Calculated properties

Interstitial Fe in monoclinic ZrO2 in P21/c was studied in DFT-HSE06, where its charge-state transition level (3+/4+) referenced to the VBM equals 0.27 eV, its charge-state transition level (3+/4+) under the CBM equals 4.98 eV, its charge-state transition level (2+/3+) referenced to the VBM equals 2.08 eV, its charge-state transition level (2+/3+) under the CBM equals 3.18 eV, its charge-state transition level (1+/2+) referenced to the VBM equals 3.18 eV and its charge-state transition level (1+/2+) under the CBM equals 2.08 eV.

Hᵢ in rhombohedral MgGeTe₂ in R3̄m was studied in DFT-HSE06, where its charge-state transition level (1-/1+) referenced to the VBM equals 0.31 eV and its charge-state transition level (1-/1+) under the CBM equals 0.32 eV.